Calculated properties

[AM05] tetragonal AlCa2LiO4 (space group I-42m, tetragonal) (remark: doubtful: it includes the strain energy of another functional's geometry): enthalpy of formation = -2.7 eV atom⁻¹